Calculated properties

Task: estimate the DFT (LDA) result for monoclinic Si2GeO6 in C2 (under biaxial strain of -0.8% in the (010) plane).
Answer: calculated smallest direct gap 4.636 eV

Task: estimate the DFT-PBE result for a freestanding sheet of SnGaSbTe4.
Answer: formation energy -0.2 eV per atom